DFT results

Formula	Symmetry	System	measured	Theory	Remark	Result
rhombohedral Al<sub>7</sub>As<sub>3</sub>Bi<sub>4</sub>	R3m	-	-	r²SCAN	-	ρ 5.309 g/cm³; mean NN distance 2.580 Å; a-axis lattice constant 4.285 Å; length of lattice vector c 73.75 Å; average Bi-site bond length (4 nearest neighbors) 2.692 Å
rhombohedral Gd<sub>6</sub>TaO<sub>12</sub>	R-3	-	-	GGA-PBEsol	-	ρ 8.349 g/cm³; mean NN distance 2.140 Å; a-axis lattice constant 9.833 Å; length of lattice vector c 9.380 Å; average Gd-site bond length (6 nearest neighbors) 2.310 Å
A15 Cr<sub>3</sub>Os	-	-	a = 4.677 Å (Cr3Si type)	r²SCAN	-	ρ 11.79 g/cm³; mean NN distance 2.369 Å; a-axis lattice constant 4.603 Å; average Os-site bond length (12 nearest neighbors) 2.573 Å
LaIrInGa4	P4/mmm	-	-	GGA-PBEsol	-	ρ 8.671 g/cm³; mean NN distance 2.738 Å; a-axis lattice constant 4.467 Å; length of lattice vector c 6.957 Å; average La-site bond length (14 nearest neighbors) 3.181 Å
tetragonal Ba<sub>7</sub>Sb<sub>3</sub>N<sub>2</sub>	I4/mmm	-	-	r²SCAN	-	ρ 5.292 g/cm³; mean NN distance 2.996 Å; a-axis lattice constant 5.377 Å; length of lattice vector c 29.41 Å; mean first-shell distance ⟨R⟩ for the Sb site 3.781 Å
hexagonal W<sub>2</sub>Cr<sub>3</sub>N<sub>5</sub>	P-6m2	-	-	r²SCAN	-	ρ 10.89 g/cm³; mean NN distance 2.083 Å; a-axis lattice constant 2.791 Å; length of lattice vector c 13.41 Å; average Cr-site bond length (6 nearest neighbors) 2.077 Å
Cd2Si2PAs3	P1	P1 order with 58% unlike pairs	-	r²SCAN	-	ρ 4.715 g/cm³; mean NN distance 2.373 Å; a-axis lattice constant 7.039 Å; unit cell dimension b 7.049 Å; length of lattice vector c 8.101 Å
monoclinic C<sub>6</sub>H<sub>2</sub>Br<sub>4</sub>	P2<sub>1</sub>/c	-	-	rVV10	-	ρ 3.164 g/cm³; mean NN distance 1.467 Å; a-axis lattice constant 3.889 Å; unit cell dimension b 10.29 Å; length of lattice vector c 10.52 Å; ∠(a, c) of the conventional cell 101.0 degrees
monoclinic GdYO<sub>4</sub>	C2/m	C2/m order with 64% unlike pairs	-	GGA-PBEsol	-	ρ 6.656 g/cm³; mean NN distance 1.989 Å; a-axis lattice constant 13.29 Å; unit cell dimension b 3.814 Å; length of lattice vector c 6.594 Å; ∠(a, c) of the conventional cell 112.2 degrees
orthorhombic LaPdGaSi	Cmcm	-	-	GGA-PBEsol	-	ρ 7.109 g/cm³; mean NN distance 2.649 Å; a-axis lattice constant 4.319 Å; unit cell dimension b 17.25 Å; length of lattice vector c 4.304 Å; average Pd-site bond length (5 nearest neighbors) 2.454 Å
monoclinic ordered HfTe<sub>0.25</sub>Se<sub>0.75</sub>	Cc	Cc order with 38% unlike pairs	-	r²SCAN	-	ρ 11.03 g/cm³; mean NN distance 2.713 Å; a-axis lattice constant 10.21 Å; unit cell dimension b 10.21 Å; length of lattice vector c 6.736 Å; ∠(a, c) of the conventional cell 112.2 degrees
orthorhombic Mo<sub>3</sub>PtNi<sub>2</sub>	Cmmm	-	-	GGA-PBEsol	-	ρ 12.28 g/cm³; mean NN distance 2.603 Å; a-axis lattice constant 3.725 Å; unit cell dimension b 11.06 Å; length of lattice vector c 3.940 Å; average Mo-site bond length (12 nearest neighbors) 2.677 Å
monteponite (cadmium(II) oxide)	-	+0.8% biaxial strain in the (001) plane	unstrained CdO (Fm-3m): density = 8.15 g/cm³ (293 K, crystalline)	r²SCAN	-	ρ 8.023 g/cm³; mean NN distance 2.344 Å; min. O–1NN distance 2.344 Å; maximum first-shell bond length around oxygen 2.381 Å; relative change in the (001) interplanar spacing -0.773 %
monoclinic C<sub>3</sub>H<sub>9</sub>ClSi	P2<sub>1</sub>/m	-	-	HSE06+D3	-	ρ 1.153 g/cm³; mean NN distance 1.218 Å; ∠(a, c) of the conventional cell 91.39 degrees
orthorhombic MgAg<sub>2</sub>SnS<sub>4</sub>	I222	-	-	HSE	-	ρ 4.155 g/cm³; mean NN distance 2.418 Å; a-axis lattice constant 6.545 Å; unit cell dimension b 6.744 Å; length of lattice vector c 8.819 Å; average Mg-site bond length (4 nearest neighbors) 2.485 Å
monoclinic In<sub>6</sub>AlAs<sub>2</sub>Bi<sub>5</sub>	Cm	-	-	r²SCAN	-	ρ 6.588 g/cm³; mean NN distance 2.754 Å; a-axis lattice constant 15.13 Å; unit cell dimension b 4.608 Å; length of lattice vector c 13.88 Å; ∠(a, c) of the conventional cell 95.81 degrees
monoclinic Al<sub>2</sub>ZnSnN<sub>4</sub>	Pm	-	-	GGA-PBEsol	-	ρ 5.122 g/cm³; mean NN distance 1.922 Å; a-axis lattice constant 5.278 Å; unit cell dimension b 3.238 Å; length of lattice vector c 5.579 Å; ∠(a, c) of the conventional cell 90.01 degrees
tetragonal AgZn<sub>5</sub>	P4/mmm	-	-	r²SCAN	-	ρ 8.181 g/cm³; mean NN distance 2.698 Å; a-axis lattice constant 2.796 Å; length of lattice vector c 11.29 Å; minimum distance from Ag to any other atom 2.796 Å
orthorhombic PbCuPt<sub>2</sub>O<sub>6</sub>	Cmmm	-	-	r²SCAN	-	ρ 10.23 g/cm³; mean NN distance 2.034 Å; a-axis lattice constant 7.302 Å; unit cell dimension b 10.49 Å; length of lattice vector c 3.208 Å; average Cu-site bond length (4 nearest neighbors) 1.988 Å
trigonal AlSbSiS	P3m1	-	-	r²SCAN+D3(BJ)	-	ρ 3.414 g/cm³; mean NN distance 2.422 Å; a-axis lattice constant 3.812 Å; length of lattice vector c 8.074 Å; average Sb-site bond length (3 nearest neighbors) 2.546 Å
orthorhombic Cr<sub>3</sub>BP	Cmcm	-	-	GGA-PBEsol	-	ρ 6.290 g/cm³; mean NN distance 2.053 Å; a-axis lattice constant 3.060 Å; unit cell dimension b 9.291 Å; length of lattice vector c 7.346 Å; average B-site bond length (6 nearest neighbors) 2.019 Å
trigonal In<sub>2</sub>Ga<sub>3</sub>Al<sub>3</sub>P<sub>8</sub>	P3m1	-	-	HSE	-	ρ 3.679 g/cm³; mean NN distance 2.388 Å; a-axis lattice constant 3.929 Å; length of lattice vector c 25.91 Å; average P-site bond length (4 nearest neighbors) 2.415 Å
monoclinic ordered GeS<sub>0.8</sub>Se<sub>1.2</sub>	C2/m	-	-	r²SCAN+D3(BJ)	-	ρ 4.943 g/cm³; mean NN distance 2.451 Å; a-axis lattice constant 13.54 Å; unit cell dimension b 3.525 Å; length of lattice vector c 13.58 Å; ∠(a, c) of the conventional cell 90.31 degrees
tetragonal Ba<sub>2</sub>CaOsO<sub>6</sub>	I4/m	-	-	GGA-PBEsol	not the ground state	ρ 6.970 g/cm³; a-axis lattice constant 5.872 Å; length of lattice vector c 8.304 Å; average Os-site bond length (6 nearest neighbors) 1.913 Å
orthorhombic strontium pyroantimonate (Sr<sub>2</sub>Sb<sub>2</sub>O<sub>7</sub>)	Cmcm	-	-	r²SCAN	-	ρ 5.707 g/cm³; mean NN distance 2.050 Å; a-axis lattice constant 3.957 Å; unit cell dimension b 27.45 Å; length of lattice vector c 5.688 Å; average Sb-site bond length (6 nearest neighbors) 1.996 Å
trigonal Ge<sub>3</sub>S<sub>5</sub>Te	P3m1	-	-	r²SCAN+D3(BJ)	-	ρ 4.479 g/cm³; mean NN distance 2.468 Å; a-axis lattice constant 3.427 Å; length of lattice vector c 18.44 Å; mean first-shell distance ⟨R⟩ for the Ge site 2.404 Å
Sn3Ge12Pb	P3m1	-	-	r²SCAN	-	ρ 5.696 g/cm³; mean NN distance 2.526 Å; a-axis lattice constant 4.186 Å; length of lattice vector c 27.57 Å; average Pb-site bond length (4 nearest neighbors) 2.663 Å
cubic Li<sub>2</sub>PbSi	F-43m	-	-	r²SCAN	-	ρ 5.064 g/cm³; mean NN distance 2.983 Å; a-axis lattice constant 6.888 Å; average Pb-site bond length (8 nearest neighbors) 2.983 Å
cubic LuAgCuAl	F-43m	-	-	r²SCAN	-	ρ 8.926 g/cm³; mean NN distance 2.825 Å; a-axis lattice constant 6.525 Å; average Lu-site bond length (8 nearest neighbors) 2.825 Å
orthorhombic Mn<sub>3</sub>PtPdNi<sub>7</sub>	Pmmm	-	-	GGA-PBEsol	-	ρ 10.40 g/cm³; mean NN distance 2.489 Å; a-axis lattice constant 3.644 Å; unit cell dimension b 3.661 Å; length of lattice vector c 10.49 Å; average Mn-site bond length (12 nearest neighbors) 2.548 Å
cubic TaNi<sub>3</sub>	Pm-3m	-	-	r²SCAN	-	ρ 12.19 g/cm³; mean NN distance 2.581 Å; a-axis lattice constant 3.650 Å; average Ni-site bond length (12 nearest neighbors) 2.581 Å
hexagonal V<sub>3</sub>Al	P6<sub>3</sub>/mmc	-	-	r²SCAN	-	ρ 5.372 g/cm³; mean NN distance 2.625 Å; a-axis lattice constant 5.430 Å; length of lattice vector c 4.353 Å; average Al-site bond length (12 nearest neighbors) 2.720 Å